Simulation summary

Ti5Si3 (P63/mcm), Ir migration by the vacancy mechanism, on Ti's site, paired with a vacancy of Ti by r2SCAN → Ir magnetic moment at the saddle point 0.04 μB, relaxation volume at the saddle point -3.1 Å^3, nearest iridium-silicon distance at the transition state 2.47 angstrom, nearest iridium-titanium distance at the transition state 2.58 angstrom